DFT results

Formula  Symmetry  Functional  Result
orthorhombic Rh2IrW  Cmcm  r2SCAN  mean distance from Rh to its 12 nearest neighbours 2.716 Å
monoclinic Au5Rh3Ta4  Cm  r2SCAN  mean distance from Rh to its 12 nearest neighbours 2.856 Å; mean distance from Au to its 12 nearest neighbours 2.865 Å